When the O(N)–B(N) center in h-BN in P63/mmc, #194 (at the measured lattice, charge -1, atom: N with 3 B at 1.42 to 1.53 Å, 2.8 Å from the defect) is calculated with r2SCAN, the Bader charge of N (ground state) is -2.21 e and the change in the Bader charge of N (from the perfect crystal) is 0.01 e.

We ran r2SCAN on Ge on Al's site next to Sc on Al's site in wurtzite AlN in P63mc (charge -1) and found that its Bader charge of N (one atom 2.0 Å from the defect's centre) is -2.22 e, its Bader charge of N (one atom 2.3 Å from the defect's centre) is -2.21 e, its Bader charge of N (mean over 2 atoms 2.6 Å from the defect's centre) is -2.29 e, its Bader charge of Al (mean over 2 atoms 2.7 Å from the defect's centre) is 2.41 e, its Bader charge of Al (mean over 2 atoms 2.9 Å from the defect's centre) is 2.41 e and its Bader charge of N (mean over 2 atoms 3.0 Å from the defect's centre) is -2.19 e.

When an N atom (in C2H6N; bonded to 2 C, and to Si of the surface) of reacted Ta(NMe2)5 (split into C8H24FN4Ta (with F from the slab, with no bond to the surface) and C2H6N (on Si)) on F–Si(100)(2×1) with one Si–F bond per dimer atom (adsorbate coverage of 0.85 per nm²) is calculated with r2SCAN on r2SCAN+rVV10 geometries (remark: other products may be lower), the Bader charge of N (ground state) is -1.57 e, the Bader charge of N (with the core hole, counting its charge) is -1.36 e and the adsorbate's gain of Bader electrons with the core hole (which overstates the charge transfer) is 0.21.

We ran r2SCAN on r2SCAN+rVV10 geometries on an N atom (in C8H24N4Ta; bonded to 2 C and Ta; N-C 1.45 to 1.46 Å, N-Ta 2.02 Å) of the adsorbed product of the step Ta(NMe2)5 → Ta(NMe2)4* + NMe2* on clean m-HfO2(-111) (adsorbate coverage of 0.76 per nm²) (remark: the product may have lower forms) and found that its Bader charge of N (ground state) is -1.25 e, its Bader charge of N (with the core hole, counting its charge) is -1.19 e and its adsorbate's gain of Bader electrons with the core hole (which overstates the charge transfer) is 0.24.

We ran r2SCAN on r2SCAN+rVV10 geometries on an N atom (bonded to 2 C and Hf; one of 2 alike) of intact adsorbed HfCp(NMe2)3 on clean (110)-oriented InP surface (adsorbate coverage of 0.68 per nm²) and found that its Bader charge of N (ground state) is -1.27 e, its Bader charge of N (with the core hole, counting its charge) is -1.20 e, its adsorbate's gain of Bader electrons with the core hole (which overstates the charge transfer) is 0.15 and its range of the initial-state N 1s shifts over the like atoms (highest less lowest) is 0.18 eV.